Within DFT (r2SCAN), Y2Rh3Ir (R-3m, #166) is found to have a ρλ product along the least favorable axis of 18.8 ×10⁻¹⁶ Ω m².
RuVCl6 (P31m, #157) was studied in r²SCAN+U+rVV10, where its VB effective density of states at room temperature equals 1.8e+20 cm^-3, its spacing between the uppermost valence band and the next one of like spin equals 0.76 eV and its energy distance to the opposite-spin VBM equals 0.56 eV.
Within DFT (r2SCAN), Ca2Pd7GaP3 (I-4m2, #119) is found to have a density of states at the Fermi level of 0.41 per eV per atom.
Within DFT (r2SCAN), Rh5Ge2As (Pbam, #55) is found to have an As 4s orbital occupancy per atom of 1.5, a mean energy of the filled arsenic 4s states measured from the Fermi level of -12.81 eV, an As 4p orbital occupancy per atom of 3.3 and a mean energy of the filled arsenic 4p states measured from the Fermi level of -5.39 eV.